Simulation summary

ordered Hg0.2Zn0.8S0.6Se0.4 (Imm2) | DFT-PBEsol | effective mass of electrons 0.10 mₑ
AlNbO4 (I41md), Ge substituting for Al, 1 in 6 | DFT-HSE06 | calculated maximum gap around the Fermi energy 2.377 eV | calculated energy gap between occupied and unoccupied states 0.994 eV | net spin magnetization integrated over the cell 1 Bohr magnetons | maximum local spin moment 0.508 Bohr magnetons
ZrTi2Pd4Sb4 (I-42m) | DFT-HSE06 | energy relative to the composition-weighted average of Zr3Pd4Sb4 and Ti3Pd4Sb4 in their I-42m forms 9.508 meV/atom
CsCl-type USb, (110) surface, 10.4 Å slab | PBEsol+SOC | electron work function 3.9 eV